Simulation summary

crystal & system & theory & remark & result \\
\hline
alpha-cristobalite SiO$_2$ (101) surface carrying 4.9 × 10¹⁴ single silanols/cm² & band of the O-H stretch of OH bonded to Hf and Si (one mode per cell) at the reacting site after the step Hf-O-H* + Ti(OMe)4 → Hf-O-Ti(OMe)3* + MeOH (earlier: HfCl4 binds at O-H and loses Cl as HCl, then H2O replaces the grafted group's Cl with OH, releasing HCl (three times)), 1.6 nm² surface cell & GGA-PBEsol & not checked against measurements; the product may have lower forms & integrated IR absorption intensity per cell, polarised along the surface normal 4.7 km/mol \\
Cl-terminated Si(001)-(2×1) & band of the Ge-Si stretch of Si bonded to three Cl and Ge (mixed with the symmetric Si-Cl stretch of Cl bonded to Si; skeletal bend at Si bonded to three Cl and Ge; one mode per cell) at the reacting site after the step SiCl2(g) + Cl* → SiCl3* (at a surface Ge atom next to Si), 2.4 nm² surface cell & GGA-PBEsol & not checked against measurements; the product may have lower forms; rough, from few k-points & per-cell infrared absorption intensity summed over x and y in the surface plane 3.3 km/mol \\
hydroxylated monoclinic ZrO2(-111), with 4.5 bridging OH per nm² & band of the O-H stretch of OH bonded to two Zr (one mode per cell) at the reacting site after the step O-H* + HfCl4 → O-HfCl3* + HCl, 1.3 nm² cell & r2SCAN+rVV10 & not checked against measurements; the product may have lower forms & integrated IR absorption intensity per cell, polarised along the surface normal 22 km/mol \\
β-Si$_3$N$_4$(0001) with NH$_2$ and NH coverages of 6.0 and 6.0 nm⁻² & band of the C-C stretch of CH3 bonded to C (mixed with the rock of CH3 bonded to C; the higher in wavenumber of 2 such; 2 modes per cell) at the reacting site after the step N-H* + Hf(NEtMe)4 → N-Hf(NEtMe)3* + HNEtMe, 1.5 nm² surface cell & r2SCAN+rVV10 & not checked against measurements; the product may have lower forms & integrated IR absorption intensity per cell, polarised along the surface normal 2.1 km/mol \\
bare Mo(110) surface & band of the W-F stretch of F bonded to Mo and W (2 modes per cell) at the reacting site after the step WF6 → WF5* + F*, 1.1 nm² surface cell & r2SCAN+rVV10 & not checked against measurements; the product may have lower forms & integrated IR absorption intensity per cell, polarised along the surface normal 4.5 km/mol \\
otherwise H-terminated Ge(110) & band of the Si-Si stretch of SiH3 bonded to Si (mixed with the Ge-Si stretch of SiH2 bonded to Ge and Si; one mode per cell) at the reacting site after the step Si2H6(g) → Si2H5* + H* (at two bonded surface atoms (bare Ge and bare Ge)), 1.4 nm² surface cell & r2SCAN+rVV10 & not checked against measurements; the product may have lower forms & integrated IR absorption intensity per cell, polarised along the surface normal 1.2 km/mol \\
amorphous InGaZnO$_4$ with a surface OH density of 6.9 nm⁻² & band of the O-H stretch of OH bonded to Ga and Hf (one mode per cell) at the reacting site after the step O-H* + HfCl4 → O-HfCl3* + HCl, 1.2 nm² surface cell & GGA-PBEsol & not checked against measurements; one small patch, and a learned potential made the glass; the product may have lower forms; rough, from few k-points & per-cell infrared absorption intensity summed over x and y in the surface plane 36 km/mol \\
bare Ru(0001) surface & band of the C-C stretch of CH bonded to two C and Ru (mixed with the bend of CH bonded to two C and Ru; the 2nd highest in wavenumber of 5 such; 2 modes per cell) at the reacting site after the step RuCp2 → Ru(C5H5)* + C5H5*, 1.0 nm² surface cell & rev-vdW-DF2 & not checked against measurements; the product may have lower forms & integrated IR absorption intensity per cell, polarised along the surface normal 0.0 km/mol \\
hydroxylated α-Al2O3(0001), with 15.3 bridging OH per nm² & band of the O-H stretch of OH bonded to two Al (one mode per cell) at the reacting site after the step O-H* + (O)2HfCl2* → (O)3HfCl* + HCl (earlier: HfCl4 binds at O-H and loses Cl as HCl, then the grafted group loses Cl as HCl to another O-H), 1.4 nm² cell & GGA-PBEsol & not checked against measurements; the product may have lower forms & integrated IR absorption intensity per cell, polarised along the surface normal 14 km/mol \\
Ir(111), with a quarter layer of O in fcc hollows (2×2) & band of the skeletal bend at CH bonded to two C and Ru (mixed with the antisymmetric Ru-C stretch of CH bonded to two C and Ru; the 3rd highest in wavenumber of 3 such; 2 modes per cell) at the reacting site after the step Ru(EtCp)2 → C14H17Ru* + H* (Ru(EtCp)2 dissociates at a C-H bond of an ethyl's CH3), 1.0 nm² cell & rev-vdW-DF2 & not checked against measurements; the product may have lower forms & integrated IR absorption intensity per cell, polarised along the surface normal 0.1 km/mol \\